Simulation summary

Q: What does DFT (r2SCAN) give for CaRuGe in P4/nmm (remark: metallic, and in good metals electrons carry most of the heat)?
A: The bulk over shear modulus is 1.68, the longitudinal sound speed is 4.71 km/s, the transverse sound speed is 2.72 km/s, the mean sound speed is 3.01 km/s, the Debye temperature is 327 K and the minimum lattice thermal conductivity is 0.75 W/(m K).

Q: What does DFT (r2SCAN) give for Ba5NbN4F2 in Amm2?
A: The bulk over shear modulus is 2.68, the longitudinal sound speed is 4.02 km/s, the transverse sound speed is 2.01 km/s, the mean sound speed is 2.25 km/s, the Debye temperature is 240 K and the minimum lattice thermal conductivity is 0.57 W/(m K).